First-principles data

W3GeSi5 in No. 44, +0.8% biaxial strain in the (001) plane by PET-MAD-S 1.6 (machine-learned potential) → strain energy 2.311 meV per atom, avg. in-plane stress (+ = tension) 3.329 GPa
MnPd in No. 166 by PBEsol (remark: not the ground state) → total magnetic moment per atom 2.08 μB/atom
Lu2Ni21B6 in No. 225 by PBE → cell parameter a 10.61 Å [experimental value: a = 10.624 Å (298 K)]
Ge5Si in P-3m1, -3% biaxial strain in the (0001) plane by r2SCAN → lowest optical-branch frequency at the BZ center (negative for an imaginary mode) 47.98 cm^-1
ZrSiC2 in P63mc by PBEsol → ΔH_f 0.03 eV atom⁻¹
NiAl9 in No. 187 by r2SCAN → crystal density 3.299 g/cm³, mean nearest-neighbour distance 2.696 Å, cell parameter a 2.803 Å, unit-cell edge length c 22.31 Å, mean bond length between the Al site and its 12 nearest neighbours 2.798 Å
TeSe in No. 123, -0.75% uniaxial strain along [110] by PET-OMAD-S (machine-learned potential) → lowest optical-branch frequency at the BZ center (negative for an imaginary mode) 94.41 cm^-1
KAgMnO2 in No. 40 by r2SCAN → max. atomic spin moment m_s 4.280 μ_B
CuAlO2 in P4/mmm by LDA → average electron speed at the Fermi level 1.821 10⁵ m/s
SrSnO3 (strontium stannate) in No. 74, +1.5% biaxial strain in the (001) plane, other dimensions held by PBE+D3(BJ) → strain energy 5.528 meV per atom, avg. in-plane stress (+ = tension) 4.118 GPa
B2 CoFe, at 12 GPa by MACE-MPA-0 (machine-learned potential) (remark: without LO-TO splitting) → highest-frequency Γ mode without LO–TO splitting 239 cm^-1
InGaAl2O6 in No. 155, R32 order with 100% unlike pairs by PBEsol → crystal density 5.608 g/cm³, mean nearest-neighbour distance 1.933 Å, cell parameter a 5.047 Å, unit-cell edge length c 26.94 Å
TaCrC2 in No. 166 by LDA → total magnetic moment per atom 0.17 μB/atom
Li2SiO3 (lithium metasilicate) in No. 36 by SevenNet-l3i5 (machine-learned potential) → ΔH_f -2.54 eV atom⁻¹ [experimental value: formation enthalpy = -1648.1 kJ/mol (298 K)]
MoSeTe in No. 160 by PBE+D3(BJ) → reciprocal of the direction-averaged inverse hole effective mass 1.064 m_0, polycrystalline shear modulus in the Voigt-Reuss-Hill approximation 37.32 GPa, Hill Young's modulus E_H 90.76 GPa, elastic stiffness coefficient c11 158.6 GPa, elastic stiffness coefficient c12 36.85 GPa
Pt3SSe5 in No. 146 by PBE+D3(BJ) (remark: doubtful) → density of states N(E) averaged over approximately E_F ± 0.2 eV 0.203 states/eV per atom
ScTaSbP in No. 187, P-6m2 order with 5% unlike pairs by PBE → density of states N(E) averaged over approximately E_F ± 0.4 eV 0.448 states/eV per atom
zinc-blende titanium nitride by PET-OMat-S (machine-learned potential) → polycrystalline shear modulus in the Voigt-Reuss-Hill approximation 73.02 GPa, Hill Young's modulus E_H 195.1 GPa, E − E_rocksalt 296.6 meV per atom [experimental value: TiN (Fm-3m): Young's modulus = 345 GPa; TiN (cubic, Fm-3m): shear modulus = 192 GPa]
TiSeTe, ultrathin sheet by PBEsol+SOC → density of states N(E) averaged over approximately E_F ± 0.2 eV 0.446 states/eV per atom
Hf4Zr3N7 in No. 166, -1% uniaxial strain along [0001] by PBEsol → density of states N(E) averaged over approximately E_F ± 0.4 eV 0.298 states/eV per atom, strain energy 1.264 meV per atom, uniaxial tensile stress (negative in compression) -3.422 GPa
PtCd4 in No. 68 by PBEsol (remark: without LO-TO splitting) → highest-frequency Γ mode without LO–TO splitting 177 cm^-1
Al6P5As in No. 8 by r2SCAN → mean atomic volume 20.9 Å3/atom
ordered Zn0.5Cd0.5Te in No. 160 by PBE+D3 → computed min. direct gap 0.741 eV
18H-silicon carbide in No. 156, +2% biaxial strain in the (11-20) plane, other dimensions held by PBEsol → mean nearest-neighbour distance 1.904 Å, shortest Si nearest-neighbour distance 1.903 Å, distance from silicon to the furthest atom in its first coordination sphere 1.930 Å